DFT results

- In2GaAlAs4 (R3m): MACE-MPA-0 (machine-learned potential) mean atomic volume 27 Å^3/atom